Crystal, Case, Functional, Remark, Log10 of the uptake rate on W(110) over that on AlN (150 °C)
bare W(110) vs. AlN(0001) with θ(NH2) = 0.75 and θ(NH3) = 0.25 per top Al atom, "initial uptake of tetrakis(dimethylamido)hafnium after the inhibitor trimethoxy(propyl)silane (100 Pa; a layer with a one-molecule gap in each cell wherever it stays), under 10 Pa of precursor", transition-state theory on rev-vdW-DF2//r2SCAN+rVV10 (no better than guessing on published processes), "this method missed its lab check on sticking probabilities; first steps on ideal surfaces, not a film's selectivity; this approach missed its lab check on selectivity", 11.4